DFT-PBEsol run on monoclinic LaNbO₄ finished: average distance between La and its 8 nearest neighbours = 2.484 angstrom